Simulation summary

[PBE0-D3(BJ)/SMD//B3LYP-D4] Si-Si bond-breaking attack of OH⁻(aq) on the SiH₂(SiH₃)-SiH₃ cluster model of silicon, 1 further explicit water, etchant at 1 mol/L, associative path (remark: this method missed its lab check; the vibrations don't confirm a saddle; with so few waters the separated reactants lie too high, so the etchant seems too reactive): first transition-state free energy referenced to the reactants at infinite separation (silicon–oxygen bond formation, 25 °C) = 37.2 kJ mol⁻¹
[PBE0-D3(BJ)/SMD//B3LYP-D4] aq. HO₂⁻ oxidation of Ge(SiH₃)(OH)₂-SiH₃ (Ge-Si bond, cluster model for SiGe), no further explicit waters, etchant at 1 mol/L, multistep oxidation (remark: this method missed its lab check; with so few waters the separated reactants lie too high, so the etchant seems too reactive): first transition-state free energy referenced to the reactants at infinite separation (silicon–oxygen bond formation, 25 °C) = -0.6 kJ mol⁻¹
[LC-ωPBE-D3(BJ)/SMD//B3LYP-D4] the aqueous oxidation of the Si-Ge bond of Si(OH)3-Ge(SiH3)3 (a cluster model of SiGe) by H2O2, 3 further explicit waters, etchant at 1 mol/L, multistep oxidation (remark: this method missed its lab check; in ωB97M-V/SMD it lies below a neighboring minimum, so is no barrier from that side): ΔG at 25 °C from the separated reactants to the first transition state (Si–O bond formation with hydrogen transfer) = 70.8 kJ mol⁻¹
[ωB97M-V/C-PCM//B3LYP-D4] the aqueous cleavage of the Si-Br bond of Si(SiH3)3-Br (a cluster model of silicon after a halogen's etch) by F⁻, 2 further explicit waters, etchant at 1 mol/L, associative path (remark: this method missed its lab check; no saddle was found, so a constrained structure stands in for it; in ωB97M-V/SMD it lies below a neighboring minimum, so is no barrier from that side): first transition-state free energy referenced to the reactants at infinite separation (silicon–fluorine bond formation, 25 °C) = 29.2 kJ mol⁻¹
[r2SCAN-D4/SMD//B3LYP-D4] combined attack of HF and H₃O⁺ on a Sc(OH)₂(H₂O)-NHSc(OH)₂(H₂O) cluster representing ScN with Sc–N bond rupture in aqueous medium, 3 further explicit waters, etchant at 1 mol/L, its parts already together, a path on which the metal first binds the new group (remark: this method missed its lab check; includes the metal's uptake of water; the metal may hold too few waters; forms with a further bridge, which can be much lower, were left out): first transition-state free energy referenced to the reactants at infinite separation (scandium–fluorine bond formation, 25 °C) = -131.5 kJ mol⁻¹, G_rel of transition state 2 (H transfer and Sc–N bond rupture, 25 °C, zero at the isolated reactants) = -149.3 kJ mol⁻¹, relative free energy of the product complex (PC) at 25 °C, with the sum of the isolated reactants set to zero = -256.9 kJ mol⁻¹
[LC-ωPBE-D3(BJ)/SMD//B3LYP-D4] the aqueous cleavage of the Si-H bond of SiH(SiH3)2-H (a cluster model of silicon) by water, 6 further explicit waters, in pure water, associative path (remark: this method missed its lab check; in ωB97M-V/SMD it lies below a neighboring minimum, so is no barrier from that side): Gibbs free energy of the first transition state (Si-O bond formation and 2 H transfers) relative to the separated reactants at 25 °C = 100.2 kJ mol⁻¹
[LC-ωPBE-D3(BJ)/SMD//B3LYP-D4] the aqueous cleavage of the Ge-Ge bond of GeH2(GeH3)-GeH3 (a cluster model of germanium) by F⁻, 2 further explicit waters, etchant at 1 mol/L, direct path with no adduct (remark: this method missed its lab check; no saddle was found, so a constrained structure stands in for it; in ωB97M-V/SMD it lies below a neighboring minimum, so is no barrier from that side): ΔG(TS1) vs. separated reactants (Ge-F forms, Ge-Ge breaks, 25 °C) = 141.1 kJ mol⁻¹
[r2SCAN-D4/SMD//B3LYP-D4] the aqueous oxidation of the Si-C bond of Si(OH)F2-CH2SiH3 (a cluster model of SiC or SiCO) by H2O2, 3 further explicit waters, etchant at 1 mol/L, multistep oxidation (remark: this method missed its lab check; in ωB97M-V/SMD it lies below a neighboring minimum, so is no barrier from that side): ΔG at 25 °C from the separated reactants to the first transition state (Si–O bond formation with hydrogen transfer) = 42.6 kJ mol⁻¹
[ωB97M-V/C-PCM//B3LYP-D4] aqueous-phase Si–Cl bond breaking induced by the HF₂⁻ ion in Si(SiH₃)₃–Cl (model cluster for halogen-etched silicon), 4 further explicit waters, etchant at 1 mol/L, associative path (remark: this method missed its lab check; no saddle was found, so a constrained structure stands in for it): first transition-state free energy referenced to the reactants at infinite separation (silicon–fluorine bond formation, 25 °C) = 20.0 kJ mol⁻¹, G(TS2) − G(separated reactants) for the Si–Cl bond-breaking step at 25 °C = -20.3 kJ mol⁻¹
[LC-ωPBE-D3(BJ)/SMD//B3LYP-D4] aqueous-phase H₃PO₄ attack cleaving the Ge–N linkage of the GeF₃-NHGe(OH)₃ cluster representing an oxidized germanium nitride surface, 3 further explicit waters, etchant at 1 mol/L, associative path (remark: this method missed its lab check; no saddle was found, so a constrained structure stands in for it): ΔG at 25 °C from the separated reactants to the first transition state (Ge–O bond formation with hydrogen transfer) = 22.9 kJ mol⁻¹
[ωB97M-V/SMD//B3LYP-D4] aqueous-phase Si–Cl bond breaking by F⁻ attack on a Si(SiH₃)₃–Cl cluster representing silicon after halogen etching, 1 further explicit water, etchant at 1 mol/L, associative path (remark: this method missed its lab check; no saddle was found, so a constrained structure stands in for it; with so few waters the separated reactants lie too high, so the etchant seems too reactive): first transition-state free energy referenced to the reactants at infinite separation (silicon–fluorine bond formation, 25 °C) = 22.3 kJ mol⁻¹, G(TS2) − G(separated reactants) for the Si–Cl bond-breaking step at 25 °C = -66.8 kJ mol⁻¹
[DLPNO-CCSD(T)/CBS//B3LYP-D4 plus ωB97M-V/SMD solvation] oxidation of the Si–H bond in the silicon cluster model SiH(SiH₃)(OH)–H by aqueous H₂O₂, 3 further explicit waters, etchant at 1 mol/L, multistep oxidation (remark: this method missed its lab check; in ωB97M-V/SMD it lies below a neighboring minimum, so is no barrier from that side): ΔG at 25 °C from the separated reactants to the first transition state (Si–O bond formation with hydrogen transfer) = 81.3 kJ mol⁻¹
[ωB97M-V/C-PCM//B3LYP-D4] F⁻ attack, with NH₄⁺, on the Si-Si bond of Si(OH)F-Si in water, at an edge site of a ten-atom Si cluster capped with H that models a Si(100) surface, 3 further explicit waters, etchant at 1 mol/L, its parts already together, associative path (remark: this method missed its lab check; in ωB97M-V/SMD it lies below a neighboring minimum, so is no barrier from that side): first transition-state free energy referenced to the reactants at infinite separation (silicon–fluorine bond formation, 25 °C) = 25.9 kJ mol⁻¹
[ωB97M-V/SMD//B3LYP-D4] water-induced Si–O bond scission in aqueous SiF₃-OSiH₃ (a molecular model of SiO₂), 6 further explicit waters, in pure water, associative path (remark: this method missed its lab check; no saddle was found, so a constrained structure stands in for it): first transition-state free energy referenced to the reactants at infinite separation (silicon–oxygen bond formation, 25 °C) = 23.0 kJ mol⁻¹, free-energy change from the separated reactants to the third transition state at 25 °C (breaking of the Si-O bond and transfer of 2 H) = 26.2 kJ mol⁻¹
[r2SCAN-D4/SMD//B3LYP-D4] Ge(SiH₃)₂(OH)–SiH₃ + H2O (aqueous Ge–Si cleavage assisted by NH₃, SiGe cluster model), 3 further explicit waters, etchant at 1 mol/L, associative path (remark: this method missed its lab check; in ωB97M-V/SMD it lies below a neighboring minimum, so is no barrier from that side): ΔG at 25 °C from the separated reactants to the first transition state (Ge–O bond formation with hydrogen transfer) = 36.1 kJ mol⁻¹
[r2SCAN-D4/SMD//B3LYP-D4] Si–H bond scission by NH₂O⁻(aq) in the SiGe model cluster SiH(GeH₃)₂–H, 3 further explicit waters, etchant at 1 mol/L, associative path (remark: this method missed its lab check; no saddle was found, so a constrained structure stands in for it): first transition-state free energy referenced to the reactants at infinite separation (silicon–oxygen bond formation, 25 °C) = 28.0 kJ mol⁻¹
[ωB97M-V/C-PCM//B3LYP-D4] aqueous cleavage of the B-N bond of B(NH₂)(OH)-NHB(NH₂)₂ (a cluster model of boron nitride) by water, 3 further explicit waters, in pure water, associative path (remark: this method missed its lab check; in ωB97M-V/SMD it lies below a neighboring minimum, so is no barrier from that side): first transition-state free energy referenced to the reactants at infinite separation (boron–oxygen bond formation, 25 °C) = 77.6 kJ mol⁻¹, G(TS3, H transfer) − G(isolated reactants) at 25 °C = 42.8 kJ mol⁻¹
[LC-ωPBE-D3(BJ)/SMD//B3LYP-D4] H₂PO₄⁻-induced rupture of the Si–O linkage of Si(OH)₃-OH in aqueous medium, 3 further explicit waters, etchant at 1 mol/L, associative path (remark: this method missed its lab check): first transition-state free energy referenced to the reactants at infinite separation (silicon–oxygen bond formation, 25 °C) = 39.2 kJ mol⁻¹, G(first intermediate, adduct) − G(separated reactants) at 25 °C = 36.8 kJ mol⁻¹, G_rel of the 2nd TS (2 H transfers, T = 25 °C, zero at isolated reactants) = 54.4 kJ mol⁻¹, relative free energy at 25 °C of the adduct formed as the second intermediate, with the sum of the isolated reactants set to zero = 47.0 kJ mol⁻¹, ΔG(INT3, adduct) vs. separated reactants at 25 °C = 45.2 kJ mol⁻¹
[ωB97M-V/SMD//B3LYP-D4] the aqueous oxidation of the Al-P bond of AlCl2(H2O)-PH2 (a cluster model of AlP) by Br2, 3 further explicit waters, etchant at 1 mol/L, multistep oxidation (remark: this method missed its lab check; no saddle was found, so a constrained structure stands in for it; includes the metal's uptake of water; the metal may hold too few waters): Gibbs energy of the first transition state relative to the separated reactants, P-Br forms and Br-Br breaks, 25 °C = 1.3 kJ mol⁻¹
[r2SCAN-D4/SMD//B3LYP-D4] HF-induced cleavage of the Si-C bond of SiF₃-CF₃ in water (cluster model of an as-deposited or plasma-treated low-k film), 3 further explicit waters, etchant at 1 mol/L, associative path (remark: this method missed its lab check; no saddle was found, so a constrained structure stands in for it; in ωB97M-V/SMD it lies below a neighboring minimum, so is no barrier from that side): Gibbs free energy of the first transition state (Si-F bond formation and 2 H transfers) relative to the separated reactants at 25 °C = 27.9 kJ mol⁻¹
[r2SCAN-D4/SMD//B3LYP-D4] cleavage of the Si–O bond by H₃PO₄ in water for the Si(OH)₃-OSiH₃ cluster model of SiO₂, 2 further explicit waters, etchant at 1 mol/L, associative path (remark: this method missed its lab check; a structure keeps a stray imaginary mode): first transition-state free energy referenced to the reactants at infinite separation (silicon–oxygen bond formation, 25 °C) = 38.9 kJ mol⁻¹, relative free energy at 25 °C of the adduct formed as the second intermediate, with the sum of the isolated reactants set to zero = 55.8 kJ mol⁻¹